Computed values

tetragonal Zr3Pt4Sb4 (space group I-42m); PBEsol; static dielectric constant 19.9
YInCO (space group P63mc); PBEsol (remark: doubtful); static dielectric constant 21.0
trigonal MgCdZn4Se6 (space group P3m1); PBEsol (remark: doubtful); static dielectric constant 9.9
B1 thallium monochloride; GAM; static dielectric constant 20.0 [measured: TlCl (cubic, Pm-3m): static permittivity = 32.7]
Zr4N2O5 (space group I4cm), -2% biaxial strain in the (110) plane; PBEsol; static dielectric constant 24.9
monoclinic BNT (space group C2/c); PBEsol; static dielectric constant 14.4 [measured: Bi0.5Na0.5TiO3 (alloy, R3c): static permittivity = 302.6 (ceramic, at 1 kHz)]
rhombohedral Mg2LuSbO6 (space group R3); PBEsol; static dielectric constant 11.7
wurtzite magnesium monosulfide (space group P63mc), hexagonal wurtzite as starting point; r2SCAN; static dielectric constant 6.3 [measured: MgS (rock salt, Fm-3m): static permittivity = 11]
monoclinic C13H11Br2N2Sb (space group Cm), pressurized to 8 GPa; r2SCAN; static dielectric constant 6.1
3C-carborundum (space group F-43m), under biaxial strain of +2% in the (111) plane, other dimensions fixed; PBEsol; static dielectric constant 10.6 [measured: unstrained SiC (3C, F-43m): static permittivity = 9.7 (298 K)]
CsPO2 (space group P3121); PBEsol; static dielectric constant 8.7
monoclinic K2TaNbO6 (space group Cm); PBEsol; static dielectric constant 103.6 [measured: KTa0.50Nb0.50O3 (alloy): static permittivity = 290 (at 12.5 GHz, 350 nm film on R-plane sapphire, resonant cavity)]
tetragonal RbLiSe (space group P4/nmm), uniaxially strained by -2.4% along [100]; PBEsol; static dielectric constant 8.3
rhombohedral GaScO3 (space group R3m), lattice parameters set to GaAlO3 values; PBEsol; static dielectric constant 14.4
K2UO4 (space group I4/mmm), +2% biaxial strain in the (100) plane; r2SCAN; static dielectric constant 13.1
tetragonal Mg2SiTe4 (space group I-42m); PBEsol; static dielectric constant 9.2
TiSiO4 (space group Cmmm); r2SCAN (remark: doubtful: two programs disagree under PBEsol); static dielectric constant 61.5 [measured: Ti0.5Si0.5O2 (alloy): static permittivity = 23 (sol-gel film calcined at 600 C, 0.5 kHz to 13 MHz, approximate)]
rhombohedral Mg2ScTaO6 (space group R3); PBEsol; static dielectric constant 18.6
cubic Ca2AlNbO6 (space group Fm-3m); PBEsol; static dielectric constant 258.3 [measured: Ca2AlNbO6 (P21/c): static permittivity = 27 (ceramic, at 7.02 GHz)]
tetragonal BeGeN2 (space group I-42d); PBEsol; static dielectric constant 9.5
trigonal LiIrS2 (space group P-3m1); r2SCAN+D3(BJ); static dielectric constant 14.1
Ba2YNbO6 (space group Fm-3m); PBEsol (remark: doubtful); static dielectric constant 81.0 [measured: static permittivity = 33 (at 1 MHz)]
cubic MgNbRuAl (space group F-43m); N12 (remark: doubtful); static dielectric constant 61.7
tetragonal scheelite lutetium orthoniobate; PBEsol; static dielectric constant 23.2 [measured: LuNbO4 (C2/c): static permittivity = 17.4 (ceramic, microwave frequency (GHz))]